Simulation summary

Compound & System & Method & Remark & out-of-plane IR intensity per cell [km/mol] \\
\hline
clean GaN(10-10) slab & band of the rock of CH3 bonded to Si (mixed with the antisymmetric Si-C stretch of CH3 bonded to Si; the 2nd highest in wavenumber of 3 such; one mode per cell) at the reacting site after the step SiMe3(NMe2) → SiMe3* + NMe2*, 1.0 nm² surface cell & r2SCAN+rVV10 & not checked against measurements; the product may have lower forms & 0.1 \\